First-principles data

We ran LAK on r²SCAN geometries on an O atom (bonded to 1 In and 2 Zn; 3.69 Å from the defect) at interstitial H (charge -1; as a hydroxyl; nearest metals Zn at 2.6 Å, In at 2.6 Å, In at 2.7 Å, Ga at 2.8 Å and Ga at 3.1 Å) in a-In–Ga–Zn–O with cation ratio In:Ga:Zn = 4:2:3 (remark: such values missed their lab check; a learned potential made the glass; it may ionize in a larger cell; metals trap two of the electrons, and in HSE06 such forms are almost never as stable as charge +1) and found that its ¹⁷O NMR quadrupolar coupling parameter C_Q is 5.35 MHz.
We ran HSE06 on r²SCAN geometries on an O atom (bonded to 4 In at 2.05 to 2.23 Å) in amorphous-phase In2O3 (quenched sample no. 4, free of defects) (remark: such values missed their lab check; a learned potential made the glass; the sign means little, as η is near 1) and found that its ¹⁷O NMR quadrupolar coupling parameter C_Q is -2.00 MHz.
When an O atom (bonded to 1 Ga and 3 Zn; 3.09 Å from the defect) at an O vacancy (charge +2; the missing O was bonded to 1 In, 1 Ga and 1 Zn; nearest metals In at 2.2 Å, Zn at 2.7 Å, Ga at 2.8 Å, Zn at 3.0 Å and Zn at 3.2 Å) in reduced-density amorphous InGaZnO4 (ρ = 5.24 g cm⁻³) is calculated with HSE06 on r²SCAN geometries (remark: such values missed their lab check; a learned potential made the glass), the ¹⁷O NMR quadrupolar coupling parameter C_Q is 1.88 MHz.
We ran LAK on r²SCAN geometries on an O atom (bonded to 1 In, 1 Ga and 1 Zn; 2.71 Å from the defect) at interstitial H (charge -1; as H on metal; nearest metals Ga at 1.6 Å, In at 2.5 Å, Zn at 3.3 Å, Zn at 3.3 Å and In at 3.3 Å) in a-In–Ga–Zn–O with cation ratio In:Ga:Zn = 2:2:1 (remark: such values missed their lab check; a learned potential made the glass; usually not the lowest form at this charge) and found that its ¹⁷O NMR quadrupolar coupling parameter C_Q is 4.70 MHz.
We ran r2SCAN on an O atom (bonded to 3 In and 1 Zn; to 2 In and 1 Zn without the defect; 3.13 Å from the defect) at an O vacancy holding one H (charge -1; as H on metal; the missing O was bonded to 3 In and 1 Zn; nearest metals Zn at 1.7 Å, In at 2.1 Å, In at 2.4 Å, In at 2.5 Å and In at 3.5 Å) in a-In–Ga–Zn–O with cation ratio In:Ga:Zn = 3:1:2 (remark: such values missed their lab check; a learned potential made the glass; it may ionize in a larger cell; metals trap two of the electrons, and in HSE06 such forms are almost never as stable as charge +1) and found that its ¹⁷O NMR quadrupolar coupling parameter C_Q is 2.47 MHz and its η (EFG) is 0.60.
When an O atom (bonded to 3 In and 1 Ga; 3.02 Å from the defect) at an O vacancy holding two H (charge +2; as one H on metal and a hydroxyl; the missing O was bonded to 2 In, 1 Ga and 1 Zn; nearest metals Ga at 1.9 Å, Zn at 2.4 Å, In at 2.7 Å, In at 3.0 Å and In at 3.7 Å) in amorphous In-Ga-Zn oxide (In:Ga:Zn = 3:2:1) is calculated with LAK on r²SCAN geometries (remark: such values missed their lab check; a learned potential made the glass; the sign means little, as η is near 1), the ¹⁷O NMR quadrupolar coupling parameter C_Q is -2.55 MHz.
When an O atom (bonded to 3 In and 1 Zn; 3.32 Å from the defect) at interstitial H (charge -1; as a hydroxyl; nearest metals Zn at 2.5 Å, Zn at 2.6 Å, In at 2.6 Å, In at 2.6 Å and In at 2.8 Å) in a-In-Zn-O (cation ratio In:Zn = 2:1) is calculated with HSE06 on r²SCAN geometries (remark: such values missed their lab check; a learned potential made the glass; it may ionize in a larger cell; metals trap two of the electrons, and in HSE06 such forms are almost never as stable as charge +1; includes a lasting rearrangement of the glass), the ¹⁷O NMR quadrupolar coupling parameter C_Q is 1.76 MHz.
We ran r2SCAN on an O atom (bonded to 1 Ga and 2 Zn at 1.80 to 1.93 Å) (the lower in coupling of 2 such) in amorphous Ga-Zn oxide (Ga:Zn = 1:1) (defect-free, quenched sample 1) (remark: such values missed their lab check; a learned potential made the glass) and found that its ¹⁷O NMR quadrupolar coupling parameter C_Q is 4.68 MHz and its η (EFG) is 0.51.